Computed values

Q: What does DD-RSH-CAM give for a neutral Si_{Ge} center (site 5 of 5) in Ge3Si [C2, monoclinic] (24-atom supercell)?
A: The calculated widest gap near the Fermi level is 0.956 eV and the calculated gap between filled and empty levels is 0.956 eV.

Task: estimate the r2SCAN meta-GGA result for an As_{Se} center in Hg4SSe2Te [Pmm2, orthorhombic] (1 out of 8).
Answer: calculated gap between filled and empty levels 0.000 eV

Q: What does BEEF-vdW give for the RuCuAl2 (110) surface [Fm-3m, cubic] (4.2 Å slab) (remark: doubtful: it includes the strain energy of another functional's geometry)?
A: The surface energy is 1.57 J/m2.

Q: What does GGA-PBEsol give for Bi12SnO20 [I23, cubic]?
A: The bulk modulus is 58 GPa.

Task: estimate the EAM (force field) result for the FePtCu (100) surface [Imm2, orthorhombic] (6.7 Å slab).
Answer: surface energy 2.55 J/m2

Task: estimate the optPBE-vdW result for Hf2TiTe6 [C2/m, monoclinic].
Answer: calculated band gap 0.00 eV

Task: estimate the r2SCAN+rVV10 result for Rh2CuAl3 [P2/m, monoclinic] (remark: doubtful: the cells may differ in a second way, such as a distortion that only some of them made, so their differences needn't come from the stated change).
Answer: density of states within about 0.4 eV of the Fermi level 0.368 states/eV per atom

Task: estimate the GGA-PBEsol result for CoPt2O6 [P-31m].
Answer: density of states within about 0.2 eV of the Fermi level 0.631 states/eV per atom, spin polarisation near the Fermi level -22.29 %, shear modulus (Hill average) 66.00 GPa, Young's modulus (Hill average) 172.8 GPa, elastic constant C11 293.6 GPa and elastic constant C12 114.9 GPa

Task: estimate the PET-OMat-S (machine-learned potential) result for a neutral Fe_{Zn} center in WFe4Zn [F-43m, cubic] (24-atom cell, μ_i = μ_i(pure element)).
Answer: defect formation energy 0.13 eV

Q: What does r2SCAN+D3(BJ)-ATM+SOC give for the Ti3Ta (100) surface [Imm2, orthorhombic] (5.6 Å slab)?
A: The calculated band gap is 0.00 eV.
In experiments on bulk Ti3Ta (phase not stated), the band gap is 0 eV (a metal, no gap).

Task: estimate the GGA-PBEsol result for Mo substituting for Co in Co2ZrSi2 [I4/mmm] (1 in 10).
Answer: density of states within about 0.4 eV of the Fermi level 0.658 states/eV per atom

Q: What does mBEEF give for the CaTiIr2Ge (100) surface [I-4m2, tetragonal] (4.0 Å slab)?
A: The work function is 3.59 eV.